Simulation summary

Task: estimate the r2SCAN result for inverse perovskite LiSrH<sub>3</sub> in #221.
Answer: atomic volume 10.9 Å³ per atom

Q: What does PBE give for Na<sub>2</sub>LiNiH<sub>6</sub> in #225?
A: The formation enthalpy is -0.18 eV per atom.

Q: What does PBE give for SrPtTl<sub>2</sub> in #63?
A: The magnetic moment per atom is 0.00 μB/atom.

Q: What does r2SCAN give for Co<sub>2</sub>Al<sub>3</sub>Si<sub>3</sub> in #119?
A: The formation enthalpy is -0.24 eV per atom.

Q: What does r2SCAN+rVV10 give for TlBiSe<sub>2</sub> in #194?
A: The calculated direct band gap is 0.54 eV.

Task: estimate the r2SCAN result for NaV<sub>3</sub>C<sub>2</sub>O<sub>2</sub> in #194.
Answer: maximum local magnetic moment 0.92 Bohr magnetons, saturation magnetization 0.00 T, absolute value of the spin polarization at E<sub>F</sub> 0.0 % and energy of the lowest non-ferromagnetic order relative to the ferromagnetic state -22 meV per magnetic atom

Task: estimate the HSE06 result for LiEuH<sub>3</sub> in #221.
Answer: maximum local magnetic moment 6.82 Bohr magnetons, saturation magnetization 1.54 T and energy of the lowest non-ferromagnetic order relative to the ferromagnetic state 7 meV per magnetic atom

Task: estimate the r2SCAN result for Cs10Ag5F16 in I4/m (remark: the magnetic order is undecided).
Answer: magnetic moment per atom 0.03 μB/atom

Task: estimate the r2SCAN+U result for NiCoFeO<sub>4</sub> in #8.
Answer: density ρ 5.49 g/cm³ and signed distance to the hull of all other phases (positive above) 36 meV per atom

Q: What does r2SCAN+U give for Sc2Cr2O7 in C2/m?
A: The formation enthalpy is -2.86 eV per atom.

Q: What does r2SCAN give for Ir<sub>2</sub>BeSi in #225?
A: The magnetic moment per atom is 0.00 μB/atom.

Task: estimate the r2SCAN+U+rVV10 result for KMoCl<sub>6</sub> in #11.
Answer: formation enthalpy -1.25 eV per atom